* bulk ZnTe (F-43m) in which 3.12% of the tellurium sites are occupied by chlorine (impurity density 5.6×10²⁰ cm⁻³), periodic array of neutral dopants, at the undoped r2SCAN+rVV10 lattice, no spin-orbit coupling: HSE06 on r2SCAN geometries (remark: not checked against measurements; its carriers are neither clearly free nor bound) dopant-induced VB edge shift (host-core reference) -0.075 eV, unfolded weight at the valence band edge Ev 95 %, proportion of the VBM wavefunction residing on Cl 0.4 %
* diamond (Fd-3m) with N_C defects at a concentration of 5.5×10²¹ cm⁻³ (site fraction 3.12%), periodic array of neutral dopants, at the undoped r2SCAN lattice, site symmetry 3m, no spin-orbit coupling: TASK on r2SCAN geometries (remark: not checked against measurements) dopant-induced VB edge shift (host-core reference) -0.103 eV, unfolded weight at the valence band edge Ev 94 %, proportion of the VBM wavefunction residing on N 6.5 %, spin splitting at the top of the valence band (E_minority − E_majority) 0.094 eV
* 3C-SiC (space group F-43m) with 1.56% of the Si atoms replaced by Ti (7.6×10²⁰ cm⁻³), periodic array of neutral dopants, at the undoped r2SCAN lattice, no spin-orbit coupling: TASK on r2SCAN geometries (remark: not checked against measurements) dopant-induced VB edge shift (host-core reference) -0.047 eV, unfolded weight at the valence band edge Ev 98 %, proportion of the VBM wavefunction residing on Ti 0.9 %, host-core-aligned shift of the conduction band minimum (CBM) with doping 0.003 eV, CBM spectral weight 95 %, titanium character of the conduction band edge 3.7 %
* Zn2SnO4 (P4122) with Ta on 12.5% of the Zn sites (3.1×10²¹ cm⁻³), periodic array of neutral dopants, site beside 6 O, at the undoped r2SCAN lattice, site symmetry 1, no spin-orbit coupling: TASK on r2SCAN geometries (remark: not checked against measurements; its carriers are neither clearly free nor bound) dopant-induced VB edge shift (host-core reference) -0.109 eV, unfolded weight at the valence band edge Ev 66 %, proportion of the VBM wavefunction residing on Ta 0.5 %, spin splitting at the top of the valence band (E_minority − E_majority) 0.012 eV